DFT results

When Y3C2 [P-3m1] is calculated with isotropic Eliashberg theory in r2SCAN, the superconducting critical temperature T_c from the isotropic Eliashberg equations is 0.0 K.

When ordered Ba0.5Ca0.5Si2 [I-4m2, #119] (spin-orbit: if heavy) is calculated with isotropic Eliashberg theory in r2SCAN, the superconducting critical temperature T_c from the isotropic Eliashberg equations is 0.7 K.

We ran Eliashberg theory (on r2SCAN's linear response, with PBEsol's spin-orbit correction) on PtV2Se6 [C2/m] (spin-orbit: if heavy) and found that its superconducting critical temperature T_c from the isotropic Eliashberg equations is 0.3 K, its anisotropic Migdal–Eliashberg critical temperature T_c (r²SCAN, SOC-corrected where applicable) is 0.5 K, its electron-phonon mass enhancement parameter λ is 0.43, its logarithmic moment ω_log of the Eliashberg spectral function at the r2SCAN level, after any spin-orbit correction is 10.3 meV, its γ (r2SCAN, with SOC correction if any) is 7.40 mJ/(mol K²) and its clean-limit λ_L (r2SCAN, SOC-corrected where applicable) is 124 nm.

We ran isotropic Eliashberg theory in r2SCAN on C49 TiSi2 (spin-orbit: if heavy) and found that its superconducting critical temperature T_c from the isotropic Eliashberg equations is 0.0 K.

When ZrTi3N4 [Cmmm] (spin-orbit: if heavy) is calculated with isotropic Eliashberg theory in r2SCAN, the superconducting critical temperature T_c from the isotropic Eliashberg equations is 13.1 K.